* GaAl₂N₃ (P6₃mc), biaxial ε∥ = +0.5%, (0001) plane: PET-OMat-S (machine-learned potential) strain energy 0.743 meV atom⁻¹, mean in-plane stress σ∥ (positive = tensile) 2.143 GPa
* HfTi2S6 (P-31m), -0.5% biaxial strain in the (0001) plane: PET-MAD-S 1.6+D3(BJ) (machine-learned potential) strain energy 0.529 meV atom⁻¹, mean in-plane stress σ∥ (positive = tensile) -0.852 GPa
* HfO2 (P42/nmc), -3.6% biaxial strain in the (001) plane: PET-OMAD-S (machine-learned potential) strain energy 54.65 meV atom⁻¹, mean in-plane stress σ∥ (positive = tensile) -23.59 GPa
* AgTlSe (Pnma), biaxial ε∥ = -1.6%, (010) plane: PET-OMAD-S (machine-learned potential) strain energy 1.671 meV atom⁻¹, mean in-plane stress σ∥ (positive = tensile) -0.683 GPa
* KSr₂O₆I (R-3), biaxial ε∥ = -0.75%, (11-20) plane: DFT (LDA) (remark: doubtful: the cells may differ in a second way, such as a distortion that only some of them made, so their differences needn't come from the stated change) strain energy -0.175 meV atom⁻¹, mean in-plane stress σ∥ (positive = tensile) -0.620 GPa
* ScNiAs (F-43m), biaxial ε∥ = -1.5%, (001) plane: DFT-PBEsol strain energy 5.825 meV atom⁻¹, mean in-plane stress σ∥ (positive = tensile) -3.856 GPa
* BaY2O4 (Fd-3m), +0.75% biaxial strain in the (110) plane: DFT-r2SCAN strain energy 0.911 meV atom⁻¹, mean in-plane stress σ∥ (positive = tensile) 1.258 GPa
* Si₂CGe (P-4m2), -0.5% [100] uniaxial strain: DFT-r2SCAN strain energy 0.283 meV atom⁻¹, σ (uniaxial, tension positive) -1.102 GPa
* NaLiSrSiO₄ (I-4), biaxial ε∥ = -3%, (001) plane: r2SCAN+D4 strain energy 10.70 meV atom⁻¹, mean in-plane stress σ∥ (positive = tensile) -4.703 GPa
* MgCd₃SeTe₃ (Pmm2), +1% [010] uniaxial strain: optPBE-vdW strain energy 0.358 meV atom⁻¹, σ (uniaxial, tension positive) 0.366 GPa
* rock-salt strontium monoxide (Fm-3m), +0.5% [110] uniaxial strain: PET-OMAD-S (machine-learned potential) strain energy 0.172 meV atom⁻¹, σ (uniaxial, tension positive) 0.664 GPa
* layered hexagonal MgMoN₂, biaxial ε∥ = +3%, (10-10) plane: PET-OMAD-S (machine-learned potential) strain energy 28.34 meV atom⁻¹, mean in-plane stress σ∥ (positive = tensile) 14.98 GPa